Calculated properties

Within DFT-r2SCAN, the S–In complex (SO–InHf) in monoclinic hafnium oxide (P21/c, monoclinic) (charge +3, on the O site with 4 Hf at 2.14 to 2.25 Å, atom: Hf with 6 O at 1.97 to 2.34 Å and 1 S at 2.67 Å, 2.4 Å from the defect) is found to have a ground-state q_Bader(Hf) of 2.58 e and a change in Hf Bader charge relative to the perfect crystal of -0.07 e.

A Hf atom (bonded to 5 O at 1.97 to 2.30 Å and 1 B at 2.58 Å; bonded to the added B; 2.6 Å into the monoclinic HfO2(001) from the electrode's outer plane) at interstitial B (0.6 Å outside the electrode's outer plane) in a stack of m-phase HfO2(001) contacted on both sides by Ti3AlC(001) was studied in DFT-r2SCAN (remark: one small model of the interface; the stack's own moments are left out), where its net atomic charge of Hf from Bader analysis of the ground state equals 2.41 e and its electron gain Δn at the core-hole site (bands within ~1 eV of EF) equals 0.52.

Within DFT-r2SCAN, Hf diffusion via vacancies in TaN (tantalum nitride) (P-6m2, hexagonal) (substituting for Ta, as a complex with a vacant Ta site) is found to have a hafnium Bader net charge in the minimum-energy state of 1.95 e, a magnetic moment of Hf in the lowest-energy state of 0.03 μB, a relaxation volume Ω_rel of the lowest-energy state of -2.0 Å^3, a shortest Hf-N distance in the lowest-energy state of 2.21 angstrom and a shortest Hf-Ta distance in the lowest-energy state of 2.85 angstrom.

A Hf atom (bonded to 4 O, and to F of the surface) of intact adsorbed Hf(OMe)4 on (0001) face of beta-Si3N4 with surface densities of 6.0 nm⁻² F and 6.0 nm⁻² NH (adsorbed at a surface density of 0.67 × 10¹⁴ per cm²) was studied in r2SCAN on r2SCAN+rVV10 geometries (remark: at best metastable, as a reacted form is lower), where its Bader atomic charge q(Hf) in the electronic ground state equals 2.58 e, its q_Bader(Hf) with the core hole (hole charge included) equals 2.73 e and its adsorbate's uptake of Bader electrons in response to core ionisation (overstates the charge transfer) equals 0.07.

Within r2SCAN on r2SCAN+rVV10 geometries, a Hf atom (bonded to 4 N, and to 2 O of the surface) of intact adsorbed Hf(NEtMe)4 on hydroxylated monoclinic ZrO2(-111) surface (4.5 bridging OH/nm²) (adsorbed at a surface density of 0.75 × 10¹⁴ per cm²) (remark: at best metastable, as a reacted form is lower; a bond of the surface opens) is found to have a Bader atomic charge q(Hf) in the electronic ground state of 2.45 e, a q_Bader(Hf) with the core hole (hole charge included) of 2.44 e and an adsorbate's uptake of Bader electrons in response to core ionisation (overstates the charge transfer) of 0.26.

Hf substituting for W in amorphous W50Si20N30 (mean of the per-site values) was studied in DFT-r2SCAN (remark: a learned potential made the glass), where its Bader charge on the Hf atom equals 1.76 e, its Bader region volume of the Hf atom equals 12.1 Å^3, its atomic magnetic moment of Hf equals 0 μB and its NN distance around Hf equals 2.07 angstrom.

The La–F complex (LaHf–FO) in ordered Hf0.5Zr0.5O2 (Pc, monoclinic) (polar orthorhombic polymorph, (001) planes occupied alternately by hafnium and zirconium, defect of net charge 0 at the oxygen position 2.04 to 2.13 Å from 2 Hf and 2.17 Å from 1 Zr) was studied in DFT-r2SCAN, where its QTAIM charge of a single Hf atom 3.0 Å away from the defect centre equals 2.66 e, its QTAIM charge of a single O atom 3.2 Å away from the defect centre equals -1.35 e, its average Bader charge of 3 O atoms 3.3 Å from the defect center equals -1.33 e, its QTAIM charge of a single Zr atom 3.3 Å away from the defect centre equals 2.65 e, its QTAIM charge of a single O atom 3.4 Å away from the defect centre equals -1.32 e and its QTAIM charge of a single O atom 3.7 Å away from the defect centre equals -1.32 e.

Within DFT-r2SCAN, Hf diffusion via vacancies in Al3Sc (scandium trialuminide) (Pm-3m, cubic) (initial configuration Hf on Al site plus V(Al), ground-state pair has Hf shifted to the Sc site) is found to have a hafnium Bader net charge in the minimum-energy state of 0.68 e, a magnetic moment of Hf in the lowest-energy state of 0 μB, a relaxation volume Ω_rel of the lowest-energy state of 9.0 Å^3, a shortest Hf-Al distance in the lowest-energy state of 2.80 angstrom and a shortest Hf-Sc distance in the lowest-energy state of 2.97 angstrom.

Within DFT-r2SCAN, the Hf–Ge complex (HfAl–GeAl) in corundum (alumina) (charge 0, atom: Hf with 6 O at 2.04 to 2.12 Å and 1 Ge at 2.56 Å, part of the defect) is found to have a ground-state q_Bader(Hf) of 2.50 e.

A Hf atom (bonded to 3 N and 5 C, and to O of the surface) of intact adsorbed HfCp(NMe2)3 on clean (0001) surface of hexagonal La2O3 (adsorbed at a surface density of 0.83 × 10¹⁴ per cm²) was studied in r2SCAN on r2SCAN+rVV10 geometries, where its Bader atomic charge q(Hf) in the electronic ground state equals 2.37 e.

Hf diffusion via vacancies in OsAl (Pm-3m, cubic) (substituting for Al, as a complex with a vacant Al site) was studied in DFT-r2SCAN, where its QB(Hf, TS) from Bader charge analysis equals 1.67 e, its magnetic moment of Hf at the transition state equals 0 μB, its saddle-point relaxation volume equals 8.1 Å^3 and its shortest Hf-Os interatomic distance at the saddle point equals 2.52 angstrom.

Sc at the Hf position (ScHf) in HfSiO4 (hafnium silicate) (I41/amd, tetragonal) (charge -1, atom: Hf with 8 O at 2.07 to 2.29 Å, 3.6 Å from the defect) was studied in DFT-r2SCAN, where its ground-state q_Bader(Hf) equals 2.73 e and its change in Hf Bader charge relative to the perfect crystal equals -0.01 e.